DFT results

We ran r2SCAN+rVV10 on RbCu2ThCl8 (space group P-1) and found that its formation enthalpy is -1.7 eV/atom.

We ran r2SCAN on TiNi5Sb (space group P4/mmm) and found that its formation enthalpy is -0.2 eV/atom.